Calculations on gaseous Pt(SiCl2CH3)(MeCp)(CH3)2 with ωB97X-D3(BJ) yield a total dipole moment of 3.18 D.